Computed values

1. La$_2$Fe$_3$IrGe$_4$ (space group P-4m2, #115): r²SCAN formation energy -0.54 eV/atom